Simulation summary

compound; space group; system; functional; remark; average volume per atom [Å^3/atom]
Ba1 Mn2 Sb2; Fmmm, #69; -; DFT-PBEsol; -; 25.1
CaLaPd; I4mm; -; MACE-MPA-0 (machine-learned potential); -; 30.0
YGe2TaO8; I-4m2; -; DFT-r2SCAN; -; 11.9
Ca1 Li1 P1; P-6m2, #187; -; PET-OMat-S (machine-learned potential); -; 20.0
ordered In0.5Ga0.5S; R3m, #160; (0001) biaxial strain, ε = -1%; DFT (LDA); -; 22.4
Cd7 S6 Se1; R3m, #160; -; DFT-PBEsol; -; 25.2
Lu2Te3; P21/m; -; DFT-r2SCAN; -; 33.8
Tl2GeCl5Br; I4mm; -; B3PW91; -; 29.2
Cl4 Cs1 K1 Pd1; Pmmm, #47; (001) biaxial strain, ε = +1.5%; PET-MAD-S 1.6 (machine-learned potential); -; 33.8
F1 Ga1 Mo1 O4; P4/nmm, #129; external pressure of 8 GPa; HSE12s; -; 12.1
Ag1 Al4; I4/mmm, #139; -; vdW-DF3-opt1; -; 16.6
Mg2AlGa3O8; Cm; -; DFT-PBEsol; -; 9.2
Au1 In1 Ni1 Pd1; Pmmm, #47; (001) biaxial strain, ε = -2%; DFT-r2SCAN; -; 15.3
Cd4PbS3Se2; Imm2; -; DFT-PBEsol; -; 27.9
Ni5 Si1; Cmmm, #65; -; PET-OMat-S (machine-learned potential); -; 10.7
La6 S1 Sb3 Se2; C2/m, #12; -; TM; -; 30.7
Ag1 Ti2 Zr1; P4/mmm, #123; -; r2SCAN+rVV10; -; 18.4
Pt3 S1 Te5; R3, #146; -; rVV10; -; 25.4
Sb3 Se2; R-3m, #166; -; WC; -; 27.8
Al1 In1 O6 W1; P-31c, #163; -; DFT-PBEsol; -; 11.0
N4 Pt1 Si4 Zn1; P4_2/mcm, #132; -; DFT-HSE06; -; 29.5
Ag1 Au1 Se4 Si1 Zn1; I-4, #82; -; DFT-HSE06; -; 24.2
Ba4 O3; P-43m, #215; -; BEEF-vdW; -; 32.7
HfTi2V6Mn3; Immm; -3.6% biaxial strain in the (001) plane; DFT-PBEsol; -; 12.7
ordered Fe2Sb0.5As0.5; Imma, #74; -; DFT-HSE06; -; 15.8
Cr2 Ni3 P3 Pd1; Amm2, #38; -; HSEsol; -; 11.7
Al2 Co3 Ta1; P4/mmm, #123; -; PET-OMat-S (machine-learned potential); -; 12.4
V3In; Pm-3n; -; DFT-r2SCAN; -; 15.1
F6 Li1 Rb2 Rh1; Fm-3m, #225; -; DFT-r2SCAN; -; 13.9
HgCd3S2Te2; P3m1; -; DFT-PBEsol; -; 29.3
ordered In0.25Al0.75Sb; P3m1, #156; -; DFT-HSE06; -; 30.7
ordered VI1.25Br0.75; Cm, #8; -; MACE-MPA-0+D3(BJ) (machine-learned potential); not the ground state; 30.9